Calculated properties

With HSE, we obtain for a substitutional copper impurity at the gallium site (Cu(Ga)) in gallium nitride (charge q = 0, 2S = 2) (remark: its small supercell probably lowers the symmetry; rough, as its electronic state depends on the k-points) an interatomic distance r(Cu–N) to the 4th closest N atom of 2.00 Å and a bond-stretching force constant k between Cu and its 4th closest N atom of 2.2 eV/Å².